Calculated properties

According to r2SCAN, AgAlSe2 (P-4m2) (-1.5% biaxial strain in the (001) plane) has a strain along the (001) plane normal of 1.765 %.

According to r2SCAN, HgZn4S5 (I-4) (+1.6% biaxial strain in the (001) plane) has a strain along the (001) plane normal of -2.028 %.

At the r2SCAN level, Cr4Ru (I4/m) ((001) plane strained biaxially by -2%) shows a strain along the (001) plane normal of 1.642 %.

At the r2SCAN level, Rh5Zn (P4/mmm) ((001) plane strained biaxially by +1.6%) shows a strain along the (001) plane normal of -1.909 %.

According to r2SCAN, SnSi7 (P-4m2) ((001) plane strained biaxially by +0.5%) has a strain along the (001) plane normal of -0.381 %.

According to HSE06, SrLa2S2F4 (I4/mmm) ((001) plane strained biaxially by -1%) has a strain along the (001) plane normal of 0.903 %.

According to r2SCAN, Li2TlAlSe4 (I-4) ((001) plane strained biaxially by -2%) has a strain along the (001) plane normal of 2.375 %.

According to HSE06, CoGa2Se4 (I-42m) ((001) plane strained biaxially by +1.5%) has a strain along the (001) plane normal of -1.397 %.

According to r2SCAN, SrCaHf2N4 (P4mm) ((001) plane strained biaxially by +0.8%) has a strain along the (001) plane normal of -0.710 %.

According to r2SCAN+D3(BJ), Bi3S3O2 (I4/mmm) ((001) plane strained biaxially by +0.8%) has a strain along the (001) plane normal of -0.598 %.

According to HSE06, Al4NPAs2 (P-42m) ((001) plane strained biaxially by +2%) has a strain along the (001) plane normal of -1.979 %.

At the r2SCAN level, MgCd2HgS4 (I-42m) ((001) plane strained biaxially by -0.5%) shows a strain along the (001) plane normal of 0.725 %.